First-principles data

Rb2FePu3O12 (C2/m); r²SCAN+U; other spins edge below the valence band top 0.41 eV; other spins edge above the conduction band bottom 0.35 eV
Hf3Fe8In (#160); DFT-r2SCAN; electrons per atom (filled shells, In 5p) 2.7; band centre from the Fermi level (filled shells, In 5p) -3.44 eV